formula	space group	case	functional	result
monoclinic SnGeSiSe6	Cc	-	RPBE	calculated smallest direct gap 1.420 eV
rhombohedral Ge2Zr3O10	R-3m	P = 2 GPa	PBEsol	lattice constant a 3.495 Å; lattice constant c 42.95 Å; density 6.348 g/cm³; mean distance to the nearest neighbour 2.091 Å; mean distance from the Ge site to its 8 nearest neighbours 2.089 Å